Simulation summary

1. symmetric Σ9 (221)[11̄0] tilt boundary with Co-for-Ni substitution in NiAl (CsCl prototype), 1.35 solute atoms/nm²: r²SCAN (remark: a lower structure may exist; the solute's site lies off the boundary plane) smallest distance between an cobalt atom and any aluminum atom 2.41 Å, smallest distance between an cobalt atom and any nickel atom 2.64 Å, cobalt solute charge by Bader partitioning -2.14 e, Δδ_n (normal expansion, relative to clean GB) -0.01 Å